PBEsol predicts that MgScAlTe4 (I-4) (-0.5% uniaxial strain along [110]) has a strain-induced change in total energy of 0.088 meV per atom and a σ (uniaxial, tension positive) of -0.162 GPa.